Computed values

crystal & symmetry & system & method & solution energy of Sc on the Ti site [eV] & solution energy of Sc on the Ti site at saturation [eV] & misfit volume of substitutional scandium on the titanium sublattice [Å^3] \\
\hline
Ti8CN7 & Fm-3m & Sc as a dilute alloying solute & DFT-r2SCAN & -2.64 & 0.09 & 3.1 \\